DFT results

With DFT (r2SCAN), we obtain for Pd₂Pt₉Cu (P4/mmm, #123) a formation energy of -0.1 eV per atom.
With DFT (r2SCAN), we obtain for CaPdAl₃ (I4mm, #107) a formation energy of -0.6 eV per atom.
Calculations on Cs₇Co₄F₁₅ (P2₁/c, #14) with r2SCAN+U yield a formation energy of -2.7 eV per atom.
Calculations on YMn₃B₂ (P6/mmm, #191) with DFT (r2SCAN) yield a formation energy of -0.3 eV per atom.
Calculations on Cs2Mn3InF12 (R-3m) with r2SCAN+U yield a formation energy of -3.0 eV per atom.
Calculations on La₂Ga₂Ge (Cmcm, #63) with DFT (r2SCAN) yield a formation energy of -0.9 eV per atom.
Calculations on CuSbS (Pnma, #62) with DFT (r2SCAN) yield a formation energy of -0.2 eV per atom.
Calculations on FePt₂Au (R3̄m, #166) with DFT (r2SCAN) yield a formation energy of -0.2 eV per atom.
With DFT (r2SCAN), we obtain for MgIr₂Ga (Fm3̄m, #225) a formation energy of -0.5 eV per atom.
Calculations on ZrRhAl₅ (P4/mmm, #123) with DFT (r2SCAN) yield a formation energy of -0.7 eV per atom.
With DFT (r2SCAN), we obtain for Sr₂PdSn₃ (Cm, #8) a formation energy of -0.7 eV per atom.
With DFT (r2SCAN), we obtain for La₃LuBeS₇ (P6₃, #173) a formation energy of -2.2 eV per atom.